Computed values

Cu12Cd6Ge5PoTe24 [C2] by HSEsol → average volume per atom 28.4 Å³ per atom
LiSr4SbS3 [P6_3/mmc] by r2SCAN+rVV10 → average volume per atom 27.4 Å³ per atom
Ag4CdAl3 [P3m1] by DFT-r2SCAN → average volume per atom 17.1 Å³ per atom
KScSnS3 [P2_1/m] by r2SCAN+rVV10 → average volume per atom 24.3 Å³ per atom
LuGaO3 [P6_3cm] by DFT-r2SCAN → average volume per atom 11.9 Å³ per atom
CuAl5Te8 [Pm], no spin by r2SCAN+rVV10 → average volume per atom 30.3 Å³ per atom
Sr5CdIr4O18 [C2] by DFT-r2SCAN → average volume per atom 15.1 Å³ per atom
MgGeP2 [I-42d] by HSE06+D3 → average volume per atom 21.2 Å³ per atom
ScMgNb2Al3 [P-6m2] by DFT-r2SCAN → average volume per atom 17.9 Å³ per atom
HgScInSnS6 [I41md] by r2SCAN+rVV10 → average volume per atom 23.4 Å³ per atom
Al3RhO6 [Pc] by DFT-r2SCAN → average volume per atom 9.1 Å³ per atom
CaFeVSb2(PO4)6 [R3] by r2SCAN+U → average volume per atom 12.7 Å³ per atom
TaAu2 [I4/mmm] by DFT-r2SCAN → average volume per atom 17.4 Å³ per atom
Li3Cd20VSe24 [R3] by r2SCAN+rVV10 → average volume per atom 27.5 Å³ per atom
TlAgZn14S16 [Imm2] by r2SCANh → average volume per atom 20.3 Å³ per atom
CsBa2Ac8Al7Ti2Ta2O34 [P4/mmm] by DFT-r2SCAN → average volume per atom 12.7 Å³ per atom